Computed values

Crystal, Space group, Case, lab value, Functional, Remark, Calculated band gap [eV]
Cr2AlB2, "Cmmm, No. 65", -, -, SCAN, -, 0.00
W2MnB2, P4/mbm, -, -, PBEsol, -, 0.00
LaAl6, Pm-3m, -, -, LDA, -, 0.00
gamma′-tetranickel nitride, -, -, -, LDA (VWN), -, 0.00
beta-Ca3Al2N4, -, +1% uniaxial deformation along [001], -, PBEsol, -, 2.49
NaSbBr2Cl2, "Pm, No. 6", "biaxial ε∥ = +2%, (100) plane", -, PBE0@PBE, -, 3.13
GeTiO3, "Amm2, No. 38", -, -, GW (G₀W₀@PBE), -, 3.90
silver indium sulfide, "Pmn2_1, No. 31", -, "AgInS2 (phase not stated): band gap = 1.9 eV (300 K, thermal gap)", PBE, doubtful: it relaxed to a cell whose proportions differ from the given one's by over 8%, 0.00